Computed values

RPBE//rev-vdW-DF2 predicts that the decomposition of surface-bound H2 to 2 surface-bound hydrogen atoms on Ir(111) already carrying 5.8 I per nm² (slab cell with a surface area of 1.03 nm²) (remark: no saddle, as the path falls straight to the products) has an energy of the proposed path's top above the separately adsorbed products of 0.77 eV and an energy of the proposed path's top relative to the gas-phase reactant of 0.16 eV.